* low-density a-InGaZnO4 model with ρ = 4.75 g·cm⁻³, O vacancy holding two H (charge +1; as two H on metals; the missing O was bonded to 1 In and 3 Zn; nearest metals Zn at 1.8 Å, In at 2.0 Å, Zn at 2.1 Å, Zn at 3.0 Å and Zn at 3.1 Å): HSE06 on r2SCAN geometries (remark: not checked against measurements; a learned potential made the glass; the structure isn't a minimum in HSE06; this form is never the stable one in HSE06) standard deviation of the full EPR spectrum due to In, Ga and H hyperfine splittings 27.9 mT, standard deviation of the full EPR spectrum due to In, Ga and H hyperfine splittings excluding the largest-contributing nucleus 19.8 mT, spin participation number divided by the number of atoms in the cell (N ≈ 170) 0.023